r2SCAN meta-GGA gives PtNi5Al6 (Cmmm) a DOS within ~0.4 eV of E$_F$ of 0.418 states/eV per atom. HISS predicts that InAuNiSn (P3m1) has a DOS within ~0.4 eV of E$_F$ of 0.344 states/eV per atom.